Calculated properties

[HSE06 ΔSCF on r2SCAN geometries] β-Ga₂O₃, (In_Ga + Be_Ga) complex, charge -1, on the Ga site with 4 O at 1.84 to 1.87 Å and the Ga site with 6 O at 1.94 to 2.07 Å, atom: Be with 4 O at 1.65 to 1.80 Å, part of the defect (remark: such values missed their lab check, which had only other elements): Be 1s core-level binding energy shift relative to substitutional Be on the Ga site in charge state -1 = -0.07 eV